DFT results

Ba₂Si₃O₈ in P2₁ by r²SCAN (remark: signs depend on the cell's orientation) => Pockels coefficient (r32) 0.00 pm/V, Pockels coefficient (r52) 0.00 pm/V
La₃AuSnS₇ in P6₃ by r²SCAN (remark: signs depend on the cell's orientation) => Pockels coefficient (r33) 0.93 pm/V, Pockels coefficient (r51) 0.71 pm/V, Pockels coefficient (r41) -0.21 pm/V, Pockels coefficient (r13) -0.11 pm/V
CuAuAl₂Te₄ in I4̄ by r2SCAN and r2SCAN+rVV10 (remark: signs depend on the cell's orientation) => Pockels coefficient (r41) 3.62 pm/V, Pockels coefficient (r63) 3.25 pm/V, Pockels coefficient (r13) 0.06 pm/V, Pockels coefficient (r51) 0.02 pm/V
HgBeTe₂ in I4̄2d by r2SCAN and r2SCAN+rVV10 (remark: signs depend on the cell's orientation) => Pockels coefficient (r63) -9.39 pm/V, Pockels coefficient (r41) -6.14 pm/V
InAlS₃ in Cmc2₁ by r2SCAN and r2SCAN+rVV10 (remark: signs depend on the cell's orientation) => Pockels coefficient (r23) -2.85 pm/V, Pockels coefficient (r13) -0.90 pm/V, Pockels coefficient (r42) -0.69 pm/V, Pockels coefficient (r33) -0.66 pm/V, Pockels coefficient (r51) 0.34 pm/V
InSbSe in Cm by r2SCAN and r2SCAN+rVV10 (remark: signs depend on the cell's orientation) => Pockels coefficient (r62) -1.24 pm/V, Pockels coefficient (r53) 1.07 pm/V, Pockels coefficient (r11) 0.58 pm/V, Pockels coefficient (r31) 0.20 pm/V
Zr2NiRuBi2 in I-42d by r²SCAN (remark: signs depend on the cell's orientation) => Pockels coefficient (r41) -0.54 pm/V, Pockels coefficient (r63) -0.17 pm/V
LaWBO₆ in P2₁ by r²SCAN (remark: signs depend on the cell's orientation) => Pockels coefficient (r61) -3.31 pm/V, Pockels coefficient (r22) -2.37 pm/V, Pockels coefficient (r12) -1.00 pm/V, Pockels coefficient (r43) -0.58 pm/V, Pockels coefficient (r41) 0.48 pm/V, Pockels coefficient (r63) 0.46 pm/V
RhSbS in P2₁3 by r²SCAN (remark: signs depend on the cell's orientation) => Pockels coefficient (r41) 0.66 pm/V
MoTeSe in R3m by r2SCAN and r2SCAN+rVV10 (remark: signs depend on the cell's orientation) => Pockels coefficient (r33) 8.00 pm/V, Pockels coefficient (r51) 0.37 pm/V, Pockels coefficient (r13) 0.25 pm/V, Pockels coefficient (r22) -0.07 pm/V
ferroelectric LiTaO3 in R3c by r²SCAN (remark: signs depend on the cell's orientation) => Pockels coefficient (r33) 25.1 pm/V, Pockels coefficient (r51) 10.8 pm/V, Pockels coefficient (r13) 7.39 pm/V, Pockels coefficient (r22) 2.24 pm/V
Al₂CO in Pna2₁ by r²SCAN (remark: signs depend on the cell's orientation) => Pockels coefficient (r33) 2.18 pm/V, Pockels coefficient (r42) -0.90 pm/V, Pockels coefficient (r23) -0.67 pm/V, Pockels coefficient (r13) -0.52 pm/V, Pockels coefficient (r51) -0.49 pm/V
GaPSe₂S₂ in P1 by r2SCAN and r2SCAN+rVV10 (remark: signs depend on the cell's orientation) => Pockels coefficient (r41) -4.83 pm/V, Pockels coefficient (r52) -4.76 pm/V, Pockels coefficient (r63) -4.09 pm/V, Pockels coefficient (r51) 2.58 pm/V, Pockels coefficient (r13) 2.41 pm/V, Pockels coefficient (r11) -2.41 pm/V
SmBS₃ in Pna2₁ by r²SCAN (remark: signs depend on the cell's orientation) => Pockels coefficient (r42) -4.13 pm/V, Pockels coefficient (r23) -3.25 pm/V, Pockels coefficient (r33) 2.31 pm/V, Pockels coefficient (r51) -0.11 pm/V, Pockels coefficient (r13) 0.03 pm/V
LaSnF₇ in P2₁ by r²SCAN (remark: signs depend on the cell's orientation) => Pockels coefficient (r32) -0.54 pm/V, Pockels coefficient (r12) -0.50 pm/V, Pockels coefficient (r43) -0.32 pm/V, Pockels coefficient (r52) -0.29 pm/V, Pockels coefficient (r61) -0.20 pm/V, Pockels coefficient (r22) 0.14 pm/V
GeRuS in Pmn21 by r²SCAN (remark: signs depend on the cell's orientation) => Pockels coefficient (r33) 4.59 pm/V, Pockels coefficient (r51) 2.49 pm/V, Pockels coefficient (r13) 1.90 pm/V, Pockels coefficient (r23) 0.92 pm/V, Pockels coefficient (r42) 0.60 pm/V